Computed values

HSEsol run on Sc3GaO (space group P63/mmc), (10-10) surface, 5.3 Å film finished: workfunction = 4.00 eV
WC run on Nb6NiCu (space group I4/mmm), (100) surface, 9.3 Å film finished: workfunction = 4.05 eV